Task: estimate the DFT-r2SCAN result for La2MoO6 in I41/acd, #142.
Answer: depth of the self-trapped electron's level 1.71 eV and electron self-trapping energy 0.80 eV

Q: What does DFT-r2SCAN give for KNbO2 in Cm?
A: The depth of the self-trapped electron's level is 0.74 eV and the electron self-trapping energy is 0.32 eV.